Simulation summary

Crystal; System; Theory; Remark; Result
bare rutile SnO₂(110); ordered monolayer of the sulfonic acid C8H18O3S (R-SO3H → RSO3* + H*, R = octyl, H* on a surface anion); BEEF-vdW on rev-vdW-DF2 geometries; "this kind of calculation missed its lab check; sensitive to the slab's thickness; at one density or more, not every molecule is bonded to the surface"; packing density with the lowest energy per molecule among 2.33, 3.11 and 4.66 2.33 molecules/nm²
bare tetragonal SrTiO3(001), TiO2-ended; ordered monolayer of the thiol C4H10S (R-SH → RS* + H*, R = butyl, H* on a surface anion); optB88-vdW on rev-vdW-DF2 geometries; "this kind of calculation missed its lab check; at one density or more, protons moved, so the layer isn't quite the equation's product"; packing density with the lower energy per molecule (3.3 vs. 4.95) 4.95 molecules/nm²